{"formula": "Mg3S2Se", "sg": "Immm, no. 71", "xc": "PBEsol", "heat of formation [eV/atom]": -1.41}
{"formula": "SrPtH4", "sg": "Immm", "xc": "r2SCAN", "average volume per atom [Å^3/atom]": 12.3}
{"formula": "WMoOF8", "sg": "Cm, no. 8", "xc": "r2SCAN+rVV10", "remark": "doubtful: two programs disagree under rVV10", "largest single-site spin moment (m_max) [μB]": 0.967}
{"formula": "CuNi2Ti", "sg": "I-4m2, no. 119", "xc": "SevenNet-l3i5 (machine-learned potential)", "lowest zone-center optical phonon frequency (negative if imaginary) [cm⁻¹]": 178.8}